First-principles data

Experimentally, MgO (phase not stated) has a bulk modulus of 160 GPa (single crystal, adiabatic, Birch-Murnaghan fit, shock-wave Hugoniot). At the DFT-r2SCAN level, B3 MgO shows a bulk modulus K of 130 GPa.
At the PET-OMAD-S+D3(BJ) (machine-learned potential) level, MgZrCSe (space group P3m1) shows a bulk modulus K of 50 GPa.
According to DFT (LDA), NiSi2 (space group Fm-3m) has a bulk modulus K of 165 GPa.
Experimentally, KBr (Fm-3m) has a bulk modulus of 15 GPa. According to DFT (LDA), rock-salt KBr (space group Fm-3m) has a bulk modulus K of 21 GPa.